[r2SCAN] monoclinic CoPtNi2Si4 (Pm, No. 6), uniaxial strain ε = +1% along [100] (remark: doubtful): strain energy per atom = 0.884 meV per atom
[PET-OMAD-S (machine-learned potential)] triclinic Li4In2Al2Se3S5 (P1, No. 1), (100) in-plane biaxial strain of +0.5%: strain energy per atom = 0.273 meV per atom, mean in-plane stress σ∥ (positive = tensile) = 0.392 GPa
[MACE-MPA-0 (machine-learned potential)] full-Heusler MnCo2Al, (110) in-plane biaxial strain of +0.8%: strain energy per atom = 1.773 meV per atom, mean in-plane stress σ∥ (positive = tensile) = 2.981 GPa
[PET-MAD-S 1.6 (machine-learned potential)] trigonal NaBaLaBr6 (P3, No. 143), (0001) in-plane biaxial strain of -0.5%: strain energy per atom = 0.208 meV per atom, mean in-plane stress σ∥ (positive = tensile) = -0.218 GPa
[MACE-MPA-0 (machine-learned potential)] PbGeTe6 (P4/mmm), +2.4% biaxial strain in the (110) plane: strain energy per atom = 7.211 meV per atom, mean in-plane stress σ∥ (positive = tensile) = 1.466 GPa
[PBEsol] monoclinic Ba4PbSeI2 (P2/m, No. 10), (001) in-plane biaxial strain of -4.5%: strain energy per atom = 18.73 meV per atom, mean in-plane stress σ∥ (positive = tensile) = -1.654 GPa
[MACE-MPA-0 (machine-learned potential)] monoclinic Sn3PbO8 (Pm, No. 6), +2% (001) biaxial strain, out-of-plane dimension fixed (remark: doubtful: it relaxed to a cell whose proportions differ from the given one's by over 8%): strain energy per atom = 7.460 meV per atom, mean in-plane stress σ∥ (positive = tensile) = 4.311 GPa
[PET-OMAD-S (machine-learned potential)] Zr2Pt2GaBi (I-42d), -1% biaxial strain in the (110) plane: strain energy per atom = 3.064 meV per atom, mean in-plane stress σ∥ (positive = tensile) = -2.431 GPa
[r2SCAN] monoclinic CaTiP2O8 (C2/m, No. 12), (100) in-plane biaxial strain of +3.6% (remark: doubtful: two programs disagree under PBEsol): strain energy per atom = 17.94 meV per atom
[PBEsol] stannite Cu2CdSnSe4 (I-42m), +6.75% shear strain between [100] and [001]: strain energy per atom = 10.08 meV per atom, τ_shear = 1.999 GPa
[MACE-MPA-0+D3(BJ) (machine-learned potential)] ferruccite (NaBF4), uniaxial strain ε = +1.2% along [001]: strain energy per atom = 0.290 meV per atom, tension-positive uniaxial stress = 0.615 GPa
[PET-OMat-S (machine-learned potential)] FeB-type TiSi (Pnma), +1.2% shear strain between [001] and [100]: strain energy per atom = 0.681 meV per atom, τ_shear = 1.195 GPa
[MACE-MPA-0 (machine-learned potential)] monoclinic PbHfSiO5 (C2/c, No. 15), (100) in-plane biaxial strain of -1.5%: strain energy per atom = 6.104 meV per atom, mean in-plane stress σ∥ (positive = tensile) = -4.783 GPa
[MACE-MPA-0 (machine-learned potential)] cubic Fe3Ge (Pm-3m, No. 221), (001) in-plane biaxial strain of +1%: strain energy per atom = 0.965 meV per atom, mean in-plane stress σ∥ (positive = tensile) = 1.180 GPa
[PET-MAD-S 1.6 (machine-learned potential)] monoclinic PbGe4O9 (C2, No. 5), uniaxial [100] strain of +3.6%, laterally clamped: strain energy per atom = 8.436 meV per atom, tension-positive uniaxial stress = 5.697 GPa
[PBEsol] monoclinic La2AgAs2O (C2/m, No. 12), uniaxial strain ε = +0.8% along [001]: strain energy per atom = 0.199 meV per atom, tension-positive uniaxial stress = 0.403 GPa